DFT results

According to CHGNet 0.3.0 (machine-learned potential), L12 Ni₃Ge (-1.5% (111) biaxial strain) has a lowest optical phonon at the zone centre (negative if imaginary) of 14.42 cm⁻¹.
According to r2SCAN, NbAl2Mn3 [P4/mmm] has a lowest optical phonon at the zone centre (negative if imaginary) of 128.4 cm⁻¹.
According to HISS, Zr5Zn [P4/mmm] has a lowest optical phonon at the zone centre (negative if imaginary) of 83.65 cm⁻¹.
At the MACE-MPA-0 (machine-learned potential) level, Al₂LaCu [F4̄3m] shows a lowest optical phonon at the zone centre (negative if imaginary) of 73.89 cm⁻¹.